Simulation summary

free-standing (100) slab of nonpolar orthorhombic (Pbcn) HfO2 with 6 cation layers, orientation referred to a 4.9 Å × 5.7 Å × 5.2 Å cell, in-plane strain εxx = εyy = -3%, uncovered faces; r2SCAN+rVV10 (remark: not checked against measurements; it may have no barrier to the lower form; only metastable); magnitude of the in-plane cation off-centering relative to the anions at the slab center 0.059 Å; magnitude of the out-of-plane cation off-centering relative to the anions at the slab center 0.016 Å
a free-standing (112) film of 8 cation layers cut from tetragonal (P42/nmc) Hf0.5Zr0.5O2, indexed on a 3.6 × 3.6 × 5.2 Å cell, Hf and Zr in alternate planes, with 2 H2O taken up on each face per 37 Å² cell; r2SCAN+rVV10 (remark: not checked against measurements; it may have no barrier to the lower form; only metastable); magnitude of the in-plane cation off-centering relative to the anions at the slab center 0.052 Å; magnitude of the out-of-plane cation off-centering relative to the anions at the slab center 0.002 Å